Within r²SCAN-D4//PBE0-D3(BJ), the gas-phase reaction AlCl2(OtBu) → AlCl2(OH) + Me2C=CH2 (remark: not checked against measurements) is found to have a ΔrH(298 K) of 63.0 kJ mol⁻¹.
Within r²SCAN+rVV10, the reaction Mo(PhEt)2 → Mo(PhEt)* + PhEt (Mo(PhEt)2 = bis(ethylbenzene)molybdenum) on hydroxylated m-ZrO₂(-111) with 4.5 bridging OH/nm² (1.33 nm² supercell) (remark: not checked against measurements) is found to have a ΔE, separated reactants → separated products of -0.11 eV.
Within r²SCAN+rVV10, antipolar orthorhombic (Pbca) ZrO2 with Sn on 12.5% of the cation sites (stress-free, one quasi-random Zr28Sn4O64 cell) (remark: not checked against measurements) is found to have an energy relative to the polar orthorhombic Pca2_1 phase of -10.4 meV per formula unit.
O on P's site in zinc-blende InP (space group F-43m) (in its lowest form at each charge) was studied in DD-r²SCAN, where its triply degenerate eigenvalue of the elastic dipole tensor (q = +1, EF = Ev, > 0 for dilatation of the crystal) equals -8.8 eV.
1/2[1-11](110) slip in Ir-Al compound IrAl (space group Pm-3m) (in-plane biaxial strain of −2% (negative = compressive)) was studied in DFT-r2SCAN (remark: not checked against measurements; the energy rises all the way to the end), where its unstable stacking energy, atoms relaxed only perpendicular to the fault plane equals 1270 mJ/m² and its u_max/u_slip on the γ-line, with relaxation only perpendicular to the slip plane equals 1.
the second transition state in the aqueous cleavage of the Si-O bond of Si(OSiH3)(CH3)2-OSiH3 (a cluster model of a low-k organosilicate) by HF2⁻ (3 further explicit waters, etchant at 1 mol/L, associative path; at this point: Si-O breaks and H transfer) was studied in B3LYP-D4/C-PCM, where its Si–O distance to the leaving group equals 2.046 Å and its abs(ν_imag) equals 162 1/cm.
The reaction Hf(NMe2)3* → Hf(NMe2)2* + NMe2* (further dissociation; following Hf(NMe2)4 → Hf(NMe2)3* + NMe2*; the grafted Hf is bonded to three O of the surface) on bare monoclinic HfO2(-111) (1.31 nm² cell) was studied in rev-vdW-DF2//r²SCAN+rVV10 (remark: not checked against measurements), where its activation energy equals 1.67 eV and its reverse reaction barrier equals 0.39 eV.
Within DFT-r2SCAN, an O atom (bonded to 4 In; 3.57 Å from the defect) at interstitial H (charge -1; as a hydroxyl; nearest metals In at 2.6 Å, In at 2.7 Å, In at 2.9 Å, Ga at 3.1 Å and In at 3.3 Å) in low-density a-InGaZnO₄ (ρ = 5.53 g/cm³) (remark: not checked against measurements; a learned potential made the glass; metals trap two of the electrons, and in HSE06 such forms are almost never as stable as charge +1; without the cell's charged background, about 0.2 eV higher per unit of positive charge; with the core hole its sign may differ) is found to have a ΔEB(O 1s, initial state) with respect to the pristine-film O average of -0.04 eV and a defect-induced initial-state shift in the O 1s binding energy of the same atom of -0.20 eV.